Computed values

[RPBE//r2SCAN+rVV10] Br-terminated Ge(111) with one Br per top-layer Ge atom, etch step (*Ge)3GeBr + Cl2(g) → (*Ge)2GeBrCl + *GeCl (Cl2 breaking the Ge-Ge back bond), surface unit cell of 1.25 nm² (remark: not checked against measurements; other bonds change too): ΔE from the separated reactants to the product = -0.49 eV